{"compound": "O vacancy near the interface of SiO2 on Si3N4", "system": "site in the amorphous SiO2 film, 2.7 Å off interface 1, CN = 2 (Si), electron chemical potential at the a-Si3N4 VBM, with respect to O2 molecules", "method": "HISS", "remark": "one site in one model; not checked against measurements", "formation energy (q = +2) [eV]": 3.73, "formation energy (q = +1) [eV]": 4.99, "formation energy (q = 0) [eV]": 6.82, "formation energy (q = -1) [eV]": 11.20, "formation energy (q = -2) [eV]": 16.31}
{"compound": "bare W(110)", "system": "reaction Mo(NMe2)4 → Mo(NMe2)3* + NMe2* (Mo(NMe2)4 = tetrakis(dimethylamido)molybdenum) at a full inhibitor layer of butanethiol (bound by BuSH → C4H9* + S* + ½ H2; 2.7 per nm²), less one molecule per cell,, 1.48 nm² cell, gas at 10 Pa", "method": "transition-state theory on optB88-vdW//r²SCAN+rVV10", "remark": "not checked against measurements; from a constrained structure, not a true saddle; its electronic state is in doubt; the inhibitors move aside, over an unknown barrier; the top may be a constrained point on the way into the layer; with estimated vibrations", "log10 of the net turnover frequency in s⁻¹ at 150 °C, neglecting competing reactions": -8.0, "log10 of the net turnover frequency in s⁻¹ at 250 °C, neglecting competing reactions": -6.9, "log10 of the net turnover frequency in s⁻¹ at 350 °C, neglecting competing reactions": -6.7}
{"compound": "elementary step CH3CNCH3* → CH3NCCH2* + H* at the Al/Sc-terminated (111) surface of Al3Sc", "method": "rev-vdW-DF2", "remark": "not checked against measurements", "ΔE of reaction with adsorbates at infinite separation [eV]": 0.04}
{"compound": "pentatungsten trisilicide (W5Si3)", "space_group": "I4/mcm", "system": "O substituting for Si in an off-center position, Si (4a) site", "method": "PBEsol", "remark": "not checked against measurements", "defect formation energy relative to the lowest-energy O site at the W-rich limit where a native defect becomes spontaneous [eV]": 0.00, "defect formation energy relative to the lowest-energy O site at the Si-rich limit where a native defect becomes spontaneous [eV]": 1.71, "formation energy relative to the most stable O site, at the midpoint of the chemical potential range [eV]": 0.67}
{"compound": "the first transition state in the aqueous oxidation of the Si-Si bond of SiH(SiH3)2-SiH3 (a cluster model of silicon) by H2O2 with F⁻", "system": "3 further explicit waters, etchant at 1 mol/L, its parts already together, multistep oxidation; at this point: Si-O forms and 2 H transfers", "method": "B3LYP-D4/C-PCM", "Si(central)–Si(leaving) bond length [angstrom]": 2.350, "imag. freq. (abs. value) [cm⁻¹]": 173}
{"compound": "gas-phase reaction CH3CHO → CH3 + HCO", "method": "r²SCAN-D4//PBE0-D3(BJ)", "enthalpy change for the reaction at 298 K [kJ mol⁻¹]": 330.3}
{"compound": "OH adsorbed on Mo(110) with an O precoverage of 10.7 nm⁻²", "system": "simulation cell of 1.12 nm² in the surface plane", "method": "RPBE//rev-vdW-DF2", "remark": "the same calculation in rev-vdW-DF2 missed its lab check on clean surfaces; the layer has a lower arrangement that the search missed", "formation energy w.r.t. H2O(g) + H2(g) [eV]": -0.66, "ΔΔE_ads vs. clean surface (positive = weaker binding) [eV]": 0.22}
{"compound": "a-Al2O3 with a surface OH coverage of 7.2 per nm²", "system": "reaction O-H* + MoO2Cl2 → O-MoO2Cl* + HCl at a full inhibitor layer of butylphosphonic acid (bound by BuPO3H2 + OH* → PC4H10O3* + H2O; 5.4 per nm²), less one molecule per cell,, 1.11 nm² surface unit cell, gas-phase pressure of 10 Pa", "method": "transition-state theory on optB88-vdW//r²SCAN+rVV10", "remark": "not checked against measurements; a higher saddle may lie on the way; one patch of a glass that a learned potential made; the reference layer relaxed to a lower form; the slab has a lower form; with estimated vibrations", "log10 of the net turnover frequency in s⁻¹ at 250 °C, neglecting competing reactions": 0.8, "log10 of the net turnover frequency in s⁻¹ at 400 °C, neglecting competing reactions": 0.3, "log10 of the net turnover frequency in s⁻¹ at 550 °C, neglecting competing reactions": 0.1}